{"compound": "adsorbate-free Al (111) facet", "system": "C atom (bonded to 3 H and N; one of 2 alike) of intact adsorbed SiH3(NMe2), 0.91 nm⁻² coverage", "method": "r²SCAN ΔSCF on r²SCAN+rVV10 geometries", "remark": "not checked against measurements", "initial-state part of the C 1s shift (relative to C bonded to 3 H and N in gaseous SiH3(NMe2), after adding the adsorbate-free surface's work function) [eV]": 1.36}
{"compound": "hexagonal La₂O₃(0001) hydroxylated to 10.0 OH groups/nm²", "system": "C atom (in C8H20N2OTa; bonded to N and 3 C) of the adsorbed product of the step O-Ta(NtBu)(NEt2)2* + H2O → O-Ta(NtBu)(NEt2)(OH)* + HNEt2 (earlier: Ta(NtBu)(NEt2)3 binds at O-H and loses NEt2 as HNEt2), 0.83 nm⁻² coverage", "method": "r²SCAN ΔSCF on r²SCAN+rVV10 geometries", "remark": "not checked against measurements; one of several forms of this termination; the surface is metastable, as it has a lower form; the product may have lower forms", "initial-state part of the C 1s shift (relative to C bonded to N and 3 C in gaseous Ta(NtBu)(NEt2)3) [eV]": -0.58}